In on Mo's site in free-standing monolayer 2H-MoSe2 / r2SCAN+rVV10+SOC (remark: such values missed their lab check) / transition level above valence band (+1/0): -0.19 eV / transition level below conduction band (+1/0): 1.65 eV / transition level relative to the vacuum level (+1/0): -5.67 eV / transition level above valence band (0/-1): 0.92 eV / transition level below conduction band (0/-1): 0.54 eV / transition level relative to the vacuum level (0/-1): -4.56 eV
an adlayer of CHC on Al-terminated θ-CuAl2(001), 1.46 nm² cell / r2SCAN+rVV10//rev-vdW-DF2 (remark: not checked against measurements) / mean formation energy per adsorbate (0.7 per nm², against CH4(g) and H2(g)): 3.79 eV
the reaction Mo(NH)(PF3)3* → MoN(PF3)3* + H* on Mo/N-terminated β-Mo2N(001) / rev-vdW-DF2 (remark: this method puts whole depositions too far uphill; the program warned about an electronic state) / reaction energy (each species adsorbed separately): 0.28 eV
Hf0.5Zr0.5O2 (polar orthorhombic Pca2₁) doped with Cd on 6.25% of the cation sublattice and charge-balanced by vacancies on 3.12% of O sites, no applied stress, Hf15Zr15Cd2O62 quasirandom supercell (one configuration), homogeneous reversal via polar-spacer layer interchange / r2SCAN+rVV10 (remark: not checked against measurements) / switching barrier: 61.1 meV per formula unit / energy of the reversed state relative to the start, with the dopants left in place: 39.9 meV per formula unit / spontaneous polarization (half the charge switched along c): 48.6 μC/cm²
tetragonal (P42/nmc) phase of ZrO2 doped with Y on 6.25% of cation sites, with 1.56% of the O sites vacant for charge compensation, in-plane lattice fixed to the polar phase's (111) plane at -2% biaxial strain, most stable orientation of this phase, one Zr30Y2O63 special quasirandom structure / r2SCAN meta-GGA (remark: the same calculation in r2SCAN+rVV10 missed its lab check) / energy relative to the polar Pca21 film: -12.7 meV per formula unit
Pt_6 cluster on the clean GaN(10-10) surface, lowest-energy non-flat-lying structure / r2SCAN+rVV10 / shortest Pt-Pt distance within the cluster: 2.49 Å / shortest distance to a surface N atom: 2.08 Å / net Bader charge on the cluster: -0.43 e / net Hirshfeld spin moment on the cluster: 0.0 μB / adhesion energy against the free cluster frozen in this shape (positive if bound): 11.82 eV
amorphous In-Ga-Zn oxide (In:Ga:Zn = 1:3:2), O atom (bonded to 2 Ga and 2 Zn; to 2 Ga and 1 Zn without the defect; 2.86 Å from the defect) at an O vacancy (charge 0; the missing O was bonded to 1 In, 1 Ga and 2 Zn; nearest metals Ga at 1.4 Å, Zn at 1.4 Å, In at 2.5 Å, Zn at 2.7 Å and Zn at 3.4 Å) / HSE06 on r2SCAN geometries (remark: such values missed their lab check; a learned potential made the glass) / quadrupole coupling C_Q of ¹⁷O: 4.37 MHz
initially bare NiAl(110), after adsorbing 26.0 H per nm², 0.92 nm² cell / r2SCAN+rVV10 (remark: a rebuilt layer, which a real surface needn't reach; this method missed its lab check on level shifts) / work function: 4.62 eV / change in work function from the unmodified surface: -0.25 eV